Computed values

Q: What does transition-state theory on rev-vdW-DF2//r2SCAN+rVV10 give for (cyclopentadienyl)tris(dimethylamido)hafnium adsorbed on a full inhibitor layer of bis(dimethylamino)dimethylsilane (bound by SiMe2(NMe2)2 → SiC6H17N2* + ½ H2; 1.9 per nm²) on pristine Ru(0001) (1.57 nm² supercell) (remark: not checked against measurements; with estimated vibrations)?
A: The log10[k$_{des}$,mol (s⁻¹)] at 150 °C is 12.6.

Q: What does transition-state theory on HSE06-D3(BJ)//r2SCAN+rVV10 give for tetrakis(dimethylamido)hafnium adsorbed on a full inhibitor layer of trimethoxy(propyl)silane (bound by Si(nPr)(OMe)3 + H* → SiC5H13O2* + CH4O; 2.8 per nm²) on a-SiO$_{2}$ (4.1 OH/nm²) (1.45 nm² supercell) (remark: not checked against measurements; one patch of a glass that a learned potential made; the slab has a lower form; with estimated vibrations)?
A: The log10[k$_{des}$,mol (s⁻¹)] at 150 °C is 11.7.

Task: estimate the transition-state theory on r2SCAN+rVV10 result for HfI4 adsorbed on a full inhibitor layer of acetic acid (bound by AcOH → C2H3O2* + ½ H2; 7.4 per nm²), less one molecule per cell, on pristine W(110) (1.48 nm² supercell) (remark: not checked against measurements; with estimated vibrations).
Answer: log10[k$_{des}$,mol (s⁻¹)] at 150 °C 12.6

Q: What does transition-state theory on HSE06-D3(BJ)//r2SCAN+rVV10 give for tricarbonyl(trimethylenemethane)ruthenium adsorbed on a full inhibitor layer of butylphosphonic acid (bound by BuPO3H2 + OH* → PC4H10O3* + H2O; 5.4 per nm²), less one molecule per cell, on a-Al$_{2}$O$_{3}$ (7.2 OH/nm²) (1.11 nm² supercell) (remark: not checked against measurements; one patch of a glass that a learned potential made; the reference layer relaxed to a lower form; the slab has a lower form; with estimated vibrations)?
A: The log10[k$_{des}$,mol (s⁻¹)] at 150 °C is 12.0.